Computed values

optB86b-vdW on r2SCAN geometries gives a neutral Si vacancy in NbSi2 (P6222) (rich limits set by the pure elements or spontaneous vacancies, ignoring other compounds) (remark: not checked against measurements) a Nb-rich formation energy of 1.63 eV and a Si-rich formation energy of 2.43 eV. r²SCAN predicts that vacancy-assisted vanadium migration in Al3Ru2 (I4/mmm, tetragonal) (on the Ru sublattice, in a pair with one Ru vacancy) has a Bader charge of V in the lowest-energy configuration of 0.54 e, a μ(V) in the lowest-energy state of 1.21 μB, a ground-state relaxation volume of 1.8 Å^3, a shortest V-Ru distance in the lowest-energy state of 2.41 Å and a shortest V-Al distance in the lowest-energy state of 2.63 Å. r2SCAN on HSE06 geometries predicts that Si_Hf-O_i in HZO (HfZrO4) (Pc, monoclinic) (polar orthorhombic phase, Hf and Zr in alternate (001) planes, charge -1, spin 1/2, about C1 symmetry, nucleus: Hf with 7 O at 2.04 to 2.22 Å, 3.42 Å from the atom with the most spin) (remark: this charge is never the stable one) has a local spin population from Voronoi analysis of 0.004 electrons. r²SCAN gives Ca on Ga's site next to interstitial Be in wurtzite GaN (P63mc) (charge +1, C1 but nearly Cs symmetry, local vibrational mode: the 9th highest of 9 found about its light atoms, in a phonon gap) (remark: its lab check passed, but had no case like this; further local modes may be missing) an ω_harm of 477 cm-1. ωB97M-V//ωB97X-D3(BJ) predicts that gaseous PdH(hfac) (name: (hexafluoroacetylacetonato)hydridopalladium) has an energy of the rearranged cation relative to the cation at the neutral geometry of -2.35 eV and a ΔE_relax (anion, neutral geometry → anion geometry) of -0.48 eV. optB88-vdW on rev-vdW-DF2 geometries predicts that an ordered monolayer of the alkyne C8H6 (R-C≡CH → RCC* + ½ H2, R = phenyl) on bare Ta(110) (5.21 molecules per nm², 2 per cell) (remark: not checked against measurements) has a SAM formation energy per molecule vs the unfunctionalized surface and gas-phase precursor (negative if exothermic) of -3.78 eV. BEEF-vdW on rev-vdW-DF2 geometries gives an ordered monolayer of the phosphonic acid C4H11O3P (R-PO(OH)2 → RPO3H* + ½ H2, R = butyl) on bare Pd(111) surface (coverage 3.81 molecules nm⁻², 1 per surface cell) (remark: not checked against measurements; r2SCAN+rVV10's magnetism here may be an artefact) a SAM formation energy per molecule vs the unfunctionalized surface and gas-phase precursor (negative if exothermic) of -0.71 eV and a φ (uncoated substrate) of 5.47 eV. r²SCAN predicts that Zn_Zr in monoclinic zirconia (net magnetization 0 μB (q = 0), 1 μB (q = -1)) (remark: one charge is never the lowest (negative U); one vibration describes it poorly; such values missed their lab check) has an accepting-mode phonon energy ħΩ for charge state 0, along the 0/-1 configuration coordinate of 72 meV and an accepting-mode phonon energy ħΩ for charge state -1, along the 0/-1 configuration coordinate of 22 meV. LAK on r2SCAN geometries predicts that zirconium-doped Ga2O3 in the α (R-3c) phase (Zr on 6.25% of Ga sites, 2.6×10²¹ Zr atoms per cm³) (neutral dopants in a periodic supercell, undoped r2SCAN lattice parameters, without SOC) (remark: not checked against measurements; dopant states pin the Fermi level, so the carrier count is an estimate) has a Ē_d − E_V of the lowest Zr d level in the CB of 5.79 eV, an E_d,min − E_V for the lowest Zr d level in the conduction band of 5.69 eV, a maximum energy of the lowest Zr d-derived band within the conduction band above E_VBM of 5.83 eV, an occupation of the lowest Zr d level in the conduction band of 4 % and a Zr-projected weight of the lowest Zr d state in the conduction band of 65 %. r²SCAN gives I trapped at a vacancy in W (Pm-3n) (the lowest of the inequivalent W sites) (remark: not checked against measurements; the small cell strains the interstitial, raising its energy) a log10 of the vacancy concentration per host atom required to trap 50% of the I at 100 °C of -144.3, a log10 of the vacancy concentration per host atom required to trap 50% of the I at 400 °C of -79.8 and a log10 of the vacancy concentration per host atom required to trap 50% of the I at 800 °C of -49.9. ωB97X-D3(BJ) predicts that the prereaction complex for the ligand exchange WHCl4(g) + AlH3(g) → WH2Cl3(g) + AlH2Cl(g) (doublet state) has an excess of spin-up over spin-down electrons on the first reactant's atoms of 0.99. HSE06 predicts that In_Si-Se_Si in silicon-I (net magnetization 0 μB (q = +1), 1 μB (q = 0)) has a donor level (+/0) above E_v of 0.95 eV and a donor level (+/0) below E_c of 0.19 eV.